First-principles data

compound & symmetry & case & functional & calculated band gap [eV] & observed \\
\hline
SrPbTi2O6 & Pmm2, #25 & in the CaPbTi2O6 lattice & optB88-vdW & 2.28 & Pb0.5Sr0.5TiO3 (alloy): optical gap 3.55 eV (film) \\